crystal & space group & case & theory & remark & result \\
\hline
AcAgO2 (01-12) surface & R-3m, #166 & - & r²SCAN & - & ionization potential 4.4 eV \\
LaCuPb & P63/mmc & - & r²SCAN & - & density 8.76 g/cm³; energy above competing phases 33 meV/atom; cohesive energy 4.08 eV/atom; states at Fermi level 0.16 per eV per atom \\
RbTaWO6 & Ima2, #46 & - & r²SCAN & - & hole self-trapping energy 0.83 eV; depth of the self-trapped hole's level 2.20 eV \\
ordered Ba0.5Sr0.5Al3 & Amm2, #38 & - & BEEF-vdW & - & magnetic moment 0.0 μB/atom \\
BaCu2O2 & I41/amd, #141 & - & HSE06 & - & calculated band gap 2.6 eV \\
CaPd3 & R-3m, #166 & - & r²SCAN & - & formation energy -0.6 eV/atom \\
Sr3AsN & Pnma, #62 & - & r2SCAN+rVV10 & - & density 4.49 g/cm³; cohesive energy 3.88 eV/atom \\
SrCu3Zn2 & P6/mmm, #191 & - & r²SCAN & - & density 6.81 g/cm³; energy above competing phases 16 meV/atom; cohesive energy 2.88 eV/atom; states at Fermi level 0.34 per eV per atom \\
NaIrS2 & R-3m, #166 & - & r²SCAN & - & density 6.53 g/cm³; energy above competing phases 16 meV/atom; cohesive energy 4.38 eV/atom \\
Al4SiO4 & Cmc21, #36 & - & r²SCAN & - & magnetic moment 0.0 μB/atom \\
α-BaCu2S2 & - & P_{S} & r2SCAN, against HSE06's band edges & - & defect's deepest level, from the nearer band edge 0.13 eV; defect's donor level, below the conduction-band bottom 2.07 eV; dopant's acceptor level above the valence-band top 0.13 eV \\
Ni4Ga5Sb & P3m1, #156 & - & r²SCAN & - & density 8.15 g/cm³; energy above competing phases 67 meV/atom; cohesive energy 3.86 eV/atom; states at Fermi level 0.23 per eV per atom \\
SmNiBi2 (001) surface & P4/nmm, #129 & - & learned potential, on a structure that it relaxed and DFT didn't & - & adsorption energy of C by a learned potential, on a structure that it relaxed and DFT didn't 3.76 eV; adsorption energy of CH3 by a learned potential, on a structure that it relaxed and DFT didn't 0.82 eV; adsorption energy of C less that of CH3 by a learned potential, on a structure that it relaxed and DFT didn't 2.94 eV \\
B-type CoSi2 contact to 2.5 × 10²⁰ cm⁻³ doped Si & - & - & our DFT code (PBE) & - & work of separation 2.79 J/m²; Fermi level's depth in the slab's own bands 0.00 eV; log10 of the p-type contact resistivity -8.89 Ω cm² \\
Pd3Rh/Ir(111) at +2% strain, 250 °C & - & - & our DFT code (PBE) & - & d-band centre -2.26 eV; lowest exchange energy with the second layer 0.10 eV; CO adsorption energy -1.95 eV; M-CO stretch of atop CO 489 cm⁻¹; C-O stretch of atop CO 2018 cm⁻¹ \\
RbKNb2N4 & Pbca, #61 & - & r²SCAN & - & formation energy -1.0 eV/atom \\
CuAlS2, doped with 10^18.8 cm⁻³ Be, grown at 650 °C with anion share 1 and copper share 1 & - & - & VASP (PBEsol with hybrid band edges) & - & acceptor level 0.331 eV; log10 of the compensating charge per cm³ 18.65; supersaturation -0.144 eV \\
F (CN = 3) in HfO2 (t = 3.2 nm) on a SiO2 IL (tIL = 1.3 nm, dipole = +0.2 V) & - & - & HSE06 trap levels in a multiphonon trap-assisted tunnelling and Tsu-Esaki device model & - & log10 of the gate leakage in A/cm² -4.36 \\
Al(CN)3 & Fm-3m, #225 & - & r2SCAN+rVV10 & - & magnetic moment 0.0 μB/atom \\
K2S & Fm-3m & - & r²SCAN & - & magnetic moment 0.0 μB/atom \\
NaBaThF7 & P21/m, #11 & - & r²SCAN & - & calculated band gap 7.0 eV \\
aluminum-doped 4H-SiC with a doping concentration of 10^20.4 cm⁻³, grown at 2200 °C and anion share 1 & - & - & VASP (PBEsol with hybrid band edges) & in holes, at the solubility limit & log10 of the doping limit per cm³ 18.02 \\
TiN/HfO2 (1.8 nm)/SiO2 (0.4 nm) with 3 N in the oxygen plane and 4 Re in the contact plane & - & - & VASP (PBE) & - & threshold voltage 0.224 V; log10 of the gate leakage -1.74 A/cm²; channel charge 9.87 10¹²/cm²; effective work function 4.41 eV \\
La2NiC2 & I4/mmm, #139 & - & r²SCAN & - & magnetic moment 0.0 μB/atom \\